| Crystal | Space group | System | Theory | Surface energy [J/m²] |
|---|---|---|---|---|
| CoNiSi | No. 62 | (110) surface, slab thickness = 8.8 Å | PET-OMat-S (machine-learned potential) | 2.31 |
| Fe5Pt4Pd | P4/mmm | (110) surface, 3.8 Å film | EAM (force field) | 2.54 |